Calculated properties

Formula	Space group	Case	Functional	Result
rhombohedral MnSn2Te4	No. 166	on the lattice of Ge2MnTe4	r2SCAN+rVV10	mean distance to the nearest neighbour 2.831 Å; mean distance from the Sn site to its 3 nearest neighbours 2.875 Å
Mg2PdO3	Immm	on the lattice of Mg2NiO3	r2SCAN	mean distance to the nearest neighbour 2.021 Å; mean distance from the Pd site to its 6 nearest neighbours 2.170 Å
Ga5P4Sb	R3m	on the lattice of Al5P4Sb	r2SCAN	mean distance to the nearest neighbour 2.390 Å; mean distance from the Ga site to its 4 nearest neighbours 2.433 Å
rhombohedral ordered Hg0.2Mg0.8Se0.4Te0.6	No. 160	+1.6% uniaxial strain along [11-20], other dimensions held	r2SCAN	mean distance to the nearest neighbour 2.707 Å; shortest distance from Hg to its first shell of neighbours 2.693 Å; longest distance from Hg to its first shell of neighbours 2.808 Å